Crystal  Symmetry  System  Method  Remark  Result
cubic C (carbon)  Fd$\bar{3}$m, no. 227  substitutional As atom adjacent to a substitutional N atom, charge 0, Cs symmetry, atom: the defect's N, with 2 C and 1 As as neighbours  DFT-r2SCAN  further local modes may be missing  ω$_E$ (stiffest axis, all other atoms clamped) 1161 cm^-1; single-atom vibrational frequency along the axis of intermediate stiffness with all other atoms frozen 1112 cm^-1; Einstein-oscillator wavenumber ν̃_E for one atom vibrating along its axis of smallest force constant in an otherwise rigid lattice 568 cm^-1
4H-carborundum  -  F at an interstitial site adjacent to F at an interstitial site, 4H polytype, charge 0, C1 symmetry, atom: the defect's F nearest to Si, with 3 Si and 1 F as neighbours  DFT-r2SCAN  -  ω$_E$ (stiffest axis, all other atoms clamped) 525 cm^-1; single-atom vibrational frequency along the axis of intermediate stiffness with all other atoms frozen 442 cm^-1; Einstein-oscillator wavenumber ν̃_E for one atom vibrating along its axis of smallest force constant in an otherwise rigid lattice 396 cm^-1
β-Si3N4  P63/m  C on N's site next to Ge on Si's site, charge -1, C1 symmetry, atom: the defect's C, with 2 Si and 1 Ge as neighbours  DFT-r2SCAN  -  ω$_E$ (stiffest axis, all other atoms clamped) 1093 cm^-1; single-atom vibrational frequency along the axis of intermediate stiffness with all other atoms frozen 963 cm^-1; Einstein-oscillator wavenumber ν̃_E for one atom vibrating along its axis of smallest force constant in an otherwise rigid lattice 351 cm^-1
sinoite (disilicon dinitride oxide)  -  substitutional C on the N site, charge -1, C1 symmetry, atom: the defect's C, with 3 Si as neighbours  HSE06 at r²SCAN's lattice  -  ω$_E$ (stiffest axis, all other atoms clamped) 1045 cm^-1
diamond cubic elemental silicon  Fd$\bar{3}$m, no. 227  substitutional As atom adjacent to C at an interstitial site, charge -1, Cs symmetry, atom: the defect's C, with 2 Si and 1 As as neighbours  DFT-r2SCAN  -  ω$_E$ (stiffest axis, all other atoms clamped) 890 cm^-1; single-atom vibrational frequency along the axis of intermediate stiffness with all other atoms frozen 699 cm^-1; Einstein-oscillator wavenumber ν̃_E for one atom vibrating along its axis of smallest force constant in an otherwise rigid lattice 223 cm^-1
orthorhombic HfO$_2$ (hafnium(IV) oxide)  Pca2$_1$, no. 29  substitutional C on the O site adjacent to substitutional Ta on the Hf site, charge -1, at a 4-fold site of O, C1 symmetry, atom: the defect's C, with 1 Ta, 3 Hf and 4 O as neighbours  DFT-r2SCAN  -  ω$_E$ (stiffest axis, all other atoms clamped) 899 cm^-1; single-atom vibrational frequency along the axis of intermediate stiffness with all other atoms frozen 662 cm^-1; Einstein-oscillator wavenumber ν̃_E for one atom vibrating along its axis of smallest force constant in an otherwise rigid lattice 605 cm^-1
alpha-quartz SiO2  P3221  C on Si's site next to interstitial H, charge -1, C1 symmetry, atom: the defect's C, with 1 H and 3 O as neighbours  DFT-r2SCAN  -  ω$_E$ (stiffest axis, all other atoms clamped) 1244 cm^-1; single-atom vibrational frequency along the axis of intermediate stiffness with all other atoms frozen 909 cm^-1; Einstein-oscillator wavenumber ν̃_E for one atom vibrating along its axis of smallest force constant in an otherwise rigid lattice 872 cm^-1
diamond-cubic germanium  Fd$\bar{3}$m, no. 227  substitutional O atom, at the measured lattice, charge -2, Cs symmetry, atom: the defect's O, with 2 Ge as neighbours  DFT-r2SCAN  -  ω$_E$ (stiffest axis, all other atoms clamped) 653 cm^-1; single-atom vibrational frequency along the axis of intermediate stiffness with all other atoms frozen 227 cm^-1; Einstein-oscillator wavenumber ν̃_E for one atom vibrating along its axis of smallest force constant in an otherwise rigid lattice 130 cm^-1